According to LAK on r2SCAN geometries, a Ga atom (bonded to 4 O; 3.54 Å from the defect) at an O vacancy holding two H (charge +2; as one H on metal and a hydroxyl; the missing O was bonded to 2 Ga and 1 Zn; nearest metals Ga at 1.8 Å, Ga at 1.9 Å, Zn at 2.5 Å, Zn at 3.9 Å and Ga at 3.9 Å) in am-InGaZnO₄ (remark: such values missed their lab check; a learned potential made the glass) has a nuclear quadrupole coupling constant C_Q of ⁷¹Ga of -8.5 MHz.
According to r²SCAN, a Ga atom (bonded to 4 O at 1.83 to 1.86 Å) in amorphous Ga2O3 (defect-free, quenched sample 3) (remark: such values missed their lab check; a learned potential made the glass) has a nuclear quadrupole coupling constant C_Q of ⁷¹Ga of 28.0 MHz and an EFG tensor asymmetry of 0.33.
At the r²SCAN level, a Ga atom (bonded to 4 O; 3.99 Å from the defect) at an O vacancy holding one H (charge +1; as H on metal; the missing O was bonded to 1 In and 2 Ga; nearest metals Ga at 1.8 Å, In at 2.2 Å, Ga at 2.3 Å, Ga at 3.4 Å and Ga at 3.7 Å) in a-InGaO (In:Ga = 1:5) (remark: such values missed their lab check; a learned potential made the glass) shows a nuclear quadrupole coupling constant C_Q of ⁷¹Ga of 22.4 MHz and an EFG tensor asymmetry of 0.72.